Computed values

At the r²SCAN+rVV10 level, Rb4HgP2S8 (space group P-1) shows a field gradient Vzz (Hg) of -70.0 ×10²¹ V/m², a field gradient's asymmetry (Hg) of 0.24, a quadrupole coupling size (Hg) of 655 MHz and a highest NQR line (Hg) of 331 MHz.
According to DFT (r2SCAN), La2PtCuGe4 (space group Amm2) has a field gradient Vzz (Pt) of 3.76 ×10²¹ V/m² and a field gradient's asymmetry (Pt) of 0.17.
According to DFT (r2SCAN), YPt4Ga2 (space group P42/mnm) has a field gradient Vzz (Pt) of -8.83 ×10²¹ V/m² and a field gradient's asymmetry (Pt) of 0.16.
According to DFT (r2SCAN), La8CoAu2 (space group C2/m) has a field gradient Vzz (Au) of 20.6 ×10²¹ V/m² and a field gradient's asymmetry (Au) of 0.53.
At the DFT (r2SCAN) level, BaPt2In2 (space group C2/c) shows a field gradient Vzz (Pt) of 24.3 ×10²¹ V/m² and a field gradient's asymmetry (Pt) of 0.14.
According to r²SCAN+rVV10, HgGeSe (space group P3m1) has a field gradient Vzz (Hg) of -2.60 ×10²¹ V/m², a field gradient's asymmetry (Hg) of 0.00, a quadrupole coupling size (Hg) of 24.3 MHz and a highest NQR line (Hg) of 12.2 MHz.
According to DFT (r2SCAN), Eu2AuGe3 (space group Fmmm) has a field gradient Vzz (Au) of 24.2 ×10²¹ V/m², a field gradient's asymmetry (Au) of 0.04, a quadrupole coupling size (Au) of 320 MHz and a highest NQR line (Au) of 160 MHz.
According to r²SCAN+rVV10, Rb2HgPdI6 (space group I4/mmm) has a field gradient Vzz (Hg) of -43.5 ×10²¹ V/m², a field gradient's asymmetry (Hg) of 0.00, a quadrupole coupling size (Hg) of 407 MHz and a highest NQR line (Hg) of 204 MHz.
According to DFT (r2SCAN), Ir2FeSi (space group P4/mmm) has a field gradient Vzz (Ir) of 6.99 ×10²¹ V/m², a field gradient's asymmetry (Ir) of 0.00, a quadrupole coupling size (Ir) of 138 MHz and a highest NQR line (Ir) of 69.0 MHz.
At the DFT (r2SCAN) level, CaPt3AuB (space group P6/mmm) shows a field gradient Vzz (Pt) of -21.4 ×10²¹ V/m², a field gradient's asymmetry (Pt) of 0.52, a field gradient Vzz (Au) of -28.1 ×10²¹ V/m², a field gradient's asymmetry (Au) of 0.00, a quadrupole coupling size (Au) of 371 MHz and a highest NQR line (Au) of 186 MHz.
According to DFT (r2SCAN), Ca2IrCu (space group P4/mmm) has a field gradient Vzz (Ir) of 13.4 ×10²¹ V/m² and a field gradient's asymmetry (Ir) of 0.00.
At the DFT (r2SCAN) level, Mg3Ir3Zn2B (space group P-62m) shows a field gradient Vzz (B) of -0.19 ×10²¹ V/m².
According to DFT (r2SCAN), RhPt2Cu5 (space group I4/mmm) has a field gradient Vzz (Pt) of -3.66 ×10²¹ V/m² and a field gradient's asymmetry (Pt) of 0.25.
At the DFT (r2SCAN) level, RhAuAl2 (space group Cm) shows a field gradient Vzz (Au) of 19.5 ×10²¹ V/m², a field gradient's asymmetry (Au) of 0.52, a quadrupole coupling size (Au) of 257 MHz and a highest NQR line (Au) of 134 MHz.
At the DFT (r2SCAN) level, BaMgAu2In (space group I-4m2) shows a field gradient Vzz (Au) of 18.7 ×10²¹ V/m², a field gradient's asymmetry (Au) of 0.56, a quadrupole coupling size (Au) of 248 MHz and a highest NQR line (Au) of 130 MHz.
At the DFT (r2SCAN) level, CaAu4Ge2 (space group C2/m) shows a field gradient Vzz (Au) of -22.6 ×10²¹ V/m² and a field gradient's asymmetry (Au) of 0.11.
According to DFT (r2SCAN), TaPd3Au2 (space group Cmmm) has a field gradient Vzz (Au) of -7.15 ×10²¹ V/m² and a field gradient's asymmetry (Au) of 0.94.
According to DFT (r2SCAN), Ca5PdAu2 (space group Pbam) has a field gradient Vzz (Au) of 6.04 ×10²¹ V/m² and a field gradient's asymmetry (Au) of 0.32.
According to DFT (r2SCAN), Mn2N (space group Cmcm) has a field gradient Vzz (Mn) of -2.65 ×10²¹ V/m², a field gradient's asymmetry (Mn) of 0.32, a quadrupole coupling size (Mn) of 21.2 MHz, a highest NQR line (Mn) of 6.23 MHz, a field gradient Vzz (N) of -1.92 ×10²¹ V/m² and a field gradient's asymmetry (N) of 0.92.
At the DFT (r2SCAN) level, Ba2AuIn (space group P4/mmm) shows a field gradient Vzz (Au) of -4.75 ×10²¹ V/m² and a field gradient's asymmetry (Au) of 0.00.
According to DFT (r2SCAN), Pd6Pt2Ge (space group P-1) has a field gradient Vzz (Pt) of -4.65 ×10²¹ V/m² and a field gradient's asymmetry (Pt) of 0.57.
According to r²SCAN+rVV10, anti-Th3P4-type Pr4Bi3 has a field gradient Vzz (Bi) of 17.1 ×10²¹ V/m², a field gradient's asymmetry (Bi) of 0.00, a quadrupole coupling size (Bi) of 175 MHz and a highest NQR line (Bi) of 29.1 MHz.
According to DFT (r2SCAN), NiPtGa (space group Pnma) has a field gradient Vzz (Pt) of -12.7 ×10²¹ V/m² and a field gradient's asymmetry (Pt) of 0.25.
At the DFT (r2SCAN) level, AuZn5Ga2 (space group Cm) shows a field gradient Vzz (Au) of 25.5 ×10²¹ V/m², a field gradient's asymmetry (Au) of 0.27, a quadrupole coupling size (Au) of 337 MHz and a highest NQR line (Au) of 171 MHz.
According to r²SCAN+rVV10, RbAuSe (space group Cmcm) has a field gradient Vzz (Au) of -48.7 ×10²¹ V/m² and a field gradient's asymmetry (Au) of 0.11.
At the DFT (r2SCAN) level, HgIn8 (space group I4/mmm) shows a field gradient Vzz (Hg) of 2.11 ×10²¹ V/m², a field gradient's asymmetry (Hg) of 0.00, a quadrupole coupling size (Hg) of 19.7 MHz and a highest NQR line (Hg) of 9.87 MHz.
According to DFT (r2SCAN), Pd8Pt2Bi (space group C2/m) has a field gradient Vzz (Pt) of -6.36 ×10²¹ V/m² and a field gradient's asymmetry (Pt) of 0.19.
At the DFT (r2SCAN) level, Cu2AgAu2Al2 (space group C2/m) shows a field gradient Vzz (Au) of -6.62 ×10²¹ V/m², a field gradient's asymmetry (Au) of 0.93, a quadrupole coupling size (Au) of 87.6 MHz and a highest NQR line (Au) of 49.6 MHz.
According to DFT (r2SCAN), EuAuIn4 (space group Cmcm) has a field gradient Vzz (Au) of 3.41 ×10²¹ V/m² and a field gradient's asymmetry (Au) of 0.16.
At the r²SCAN+rVV10 level, Cs4AuI7 (space group C2/m) shows a field gradient Vzz (Au) of -27.7 ×10²¹ V/m², a field gradient's asymmetry (Au) of 0.16, a quadrupole coupling size (Au) of 367 MHz and a highest NQR line (Au) of 184 MHz.
At the DFT (r2SCAN) level, Sr5Ni4Zn (space group C2/m) shows a field gradient Vzz (Zn) of 6.82 ×10²¹ V/m², a field gradient's asymmetry (Zn) of 0.70, a quadrupole coupling size (Zn) of 20.1 MHz and a highest NQR line (Zn) of 5.59 MHz.
According to DFT (r2SCAN), Ag4AuZn8 (space group Pmm2) has a field gradient Vzz (Au) of -13.5 ×10²¹ V/m², a field gradient's asymmetry (Au) of 0.33, a quadrupole coupling size (Au) of 179 MHz and a highest NQR line (Au) of 90.8 MHz.